When monoclinic O4 Sc1 Y1 (#8) is calculated with HSE, the calculated least direct gap is 5.60 eV.

When rhombohedral In1 P1 S1 Zn1 (#160) is calculated with HSE06+D3, the volume is 22.2 Å³/atom.

We ran HSE on Mg2GeO4 (Pnma) and found that its calculated least direct gap is 5.50 eV, its density is 4.03 g/cm³ and its energy above competing phases is 12 meV/atom. In experiments on Mg2GeO4 (Pnma), the density is 4.029 g/cm³ (olivine, single crystal, 298 K). In experiments on Mg2GeO4 (spinel, Fd-3m), the optical gap is 5.1 eV (film, spectroscopic ellipsometry).

We ran r²SCAN on orthorhombic Hf4 O32 Os1 Sr23 (#65) and found that its volume is 17.0 Å³/atom.

When LiBaYO3 (Cmcm) is calculated with G₀W₀@r2SCAN, the calculated band gap by G0W0 is 5.27 eV.

We ran r2SCAN+U on triclinic F6 Fe1 Sn1 (#2) and found that its net moment is 0.00 μB/atom.

We ran r²SCAN on rhombohedral B144 Be1 Mg15 N16 (#160) and found that its net moment is 0.00 μB/atom.

We ran HSE06 with spin-orbit coupling where it matters, over all directions on orthorhombic Hg2 O4 Si1 (#62) and found that its mean electron mass is 0.31 m_e.

We ran r2SCAN+rVV10 on ICl (P21/c) and found that its net moment is 0.00 μB/atom.

When Nb4AlSb2 (I4/mcm) is calculated with r²SCAN, the shear modulus is 79 GPa and the Young's modulus is 196 GPa.

We ran r²SCAN on tetragonal Al2 Ge1 N4 Zn1 (#121) and found that its calculated least direct gap is 3.37 eV.

We ran the study of adsorption in HSE06 (starting from r2SCAN+rVV10's structures) on a (001) slab of monoclinic S6 Sb3 Y1 (#11) and found that its adsorption energy of CO by HSE06 is -0.02 eV.

When a (111) slab of orthorhombic B1 Co2 Fe1 (#62) is calculated with r²SCAN, the work function is 4.48 eV.

We ran HSE06+D3 on Bi8Se3S9 (P-1) and found that its energy of formation is -0.43 eV/atom.

When monoclinic Cu1 Pd6 Sn2 (#12) is calculated with r²SCAN, the net moment is 0.00 μB/atom.

We ran r²SCAN on the (001) surface of Ta4Nb2W3 (I4/mmm) and found that its surface energy is 2.61 J/m2.

When pyrochlore La2Hf2O7 (Fd-3m) is calculated with PBE0, the calculated least direct gap is 6.69 eV, the density is 7.95 g/cm³ and the energy above competing phases is -68 meV/atom. In the lab, it shows a density of 7.84 g/cm³ (pyrochlore).

We ran r2SCAN+U on triclinic La4 Mg1 Mo2 O12 (#2) (element: O, face: (0 1 0)) and found that its energy of a vacancy of O in a face is 3.95 eV.

When a (111) slab of CsCl-type OsAl is calculated with r²SCAN, the work function is 4.91 eV.

When tetragonal Hf1 N1 Ta1 (#129) is calculated with GGA-PBEsol, the density is 14.93 g/cm³, the energy above competing phases is 47 meV/atom and the states at Fermi level is 0.49 per eV per atom.

We ran r²SCAN on cubic Fe1 Nb6 Rh1 (#200) and found that its shear modulus is 83 GPa and its Young's modulus is 217 GPa.

We ran r²SCAN on a (211) slab of cubic Al1 Au2 Ti1 (#225) and found that its work function is 4.32 eV.

We ran r2SCAN+U on the (201) surface of Ba3Ti4O9 (C2) (remark: with the H2O split) and found that its adsorption energy of H2O on a metal or metalloid ion is -1.32 eV and its adsorption energy of H2O on a metal or metalloid ion less that of NH3 is -0.49 eV.

When rhombohedral Al31 As24 Re1 Sb8 (#160) is calculated with HSE, the calculated band gap is 0.91 eV.